Within DFT-r2SCAN, the (010) surface of Mn2CoAl2B2 (Cmmm) is found to have a surface energy of 1.9 J/m2.
Within DFT-r2SCAN, the (0001) surface of Ga4SnC4 (P63mc) is found to have a surface energy of 0.5 J/m2.
Within DFT-r2SCAN, the (11-20) facet of Sc3Mg3Pt2 (P-62m, No. 189) is found to have a surface energy of 1.3 J/m2.
Within r2SCAN+rVV10, the (210) facet of CaYO(BO3) (Pnma, No. 62) is found to have a surface energy of 0.9 J/m2.
Within DFT-r2SCAN, the (11-23) facet of Mn2Fe3Ge (P6_3/mmc, No. 194) is found to have a surface energy of 1.8 J/m2.
The (101) facet of tetragonal BaCN2 was studied in DFT-r2SCAN, where its surface energy equals 0.6 J/m2.
The (001) facet of NdMg12 (I4/mmm, No. 139) was studied in DFT-r2SCAN, where its surface energy equals 0.8 J/m2.
Within r2SCAN+rVV10, the (110) surface of ErTl7 (Fm-3m) is found to have a surface energy of 0.7 J/m2.
Within r2SCAN+rVV10, the (10-10) facet of ScSbO3 (R3m, No. 160) is found to have a surface energy of 1.0 J/m2.
The (100) facet of TiNi6Zn5 (Cmmm, No. 65) (non-spin-polarized) was studied in DFT-r2SCAN, where its surface energy equals 1.9 J/m2.
Within DFT-r2SCAN, the (11-1) facet of ZrW2O8 (C2/c, No. 15) is found to have a surface energy of 0.7 J/m2.
Within r2SCAN+U+rVV10, the (10-12) surface of Ti2SnO6 (P-31m) is found to have a surface energy of 1.3 J/m2.